Simulation summary

crystal & symmetry & system & theory & remark & result \\
\hline
TiN & Fm-3m & in tension along [221], other stresses relaxed & r2SCAN & not checked against measurements; approximate; only a few wavevectors were tested & Cauchy stress at the first lattice instability (soft-phonon type) 45.5 GPa; tensile engineering strain at first instability 12.5 % \\
Ru & P63/mmc & in biaxial tension in (10-10), equal strains in the plane, free along its normal & r2SCAN & not checked against measurements; approximate; only a few wavevectors were tested & Cauchy stress at the first lattice instability (soft-phonon type) 29.7 GPa; nominal biaxial strain at the first lattice instability 5.5 % \\
CoSi2 & Fm-3m & fluorite-type structure, under a constant hydrostatic pressure of 8 GPa, in tension along [111], other stresses relaxed, stress and strain counted from the hydrostatic state & r2SCAN & not checked against measurements; approximate; only a few wavevectors were tested & Cauchy stress at the first lattice instability (soft-phonon type) 37.7 GPa; tensile engineering strain at first instability 23.3 % \\
ruthenium aluminide & Pm-3m, no. 221 & compressive loading in the [100] direction, uniaxial stress state & r2SCAN & not checked against measurements; approximate; only a few wavevectors were tested & Cauchy stress at the first lattice instability (soft-phonon type) 78.8 GPa; compressive engineering strain at first instability 17.2 % \\
cerium(IV) oxide & Fm-3m, no. 225 & fluorite lattice, pulled along [110], free to deform laterally and in shear & r2SCAN & not checked against measurements; approximate; only a few wavevectors were tested & Cauchy stress at the first lattice instability (soft-phonon type) 15.0 GPa; tensile engineering strain at first instability 13.8 % \\
WSi2 & I4/mmm & C11b structure, in uniaxial strain normal to (001), lateral lattice held & r2SCAN & not checked against measurements; approximate; only a few wavevectors were tested & Cauchy stress at the first lattice instability (soft-phonon type) 35.6 GPa; tensile engineering strain at first instability 10.4 % \\
ruthenium monosilicide & Pm-3m, no. 221 & tensile axis ∥ [110], all other σ_ij = 0 & r2SCAN & not checked against measurements; approximate; only a few wavevectors were tested & Cauchy stress at the first lattice instability (soft-phonon type) 16.1 GPa; tensile engineering strain at first instability 6.6 % \\
copper & Fm-3m, no. 225 & strained along the (110) plane normal, no lateral cell relaxation & r2SCAN & not checked against measurements; approximate; only a few wavevectors were tested & ideal strength (true stress, limited by elastic instability) 18.1 GPa; tensile engineering strain at first instability 13.2 % \\